DFT results

Formula	Space group	Functional	Computed band gap [eV]	measured
Cd2Zn2S3Te	Pmmm	DFT (PBEsol)	0.0	-
rutile zinc fluoride	P4$_{2}$/mnm, no. 136	HSE06@PBE	6.1	band gap 7.0 eV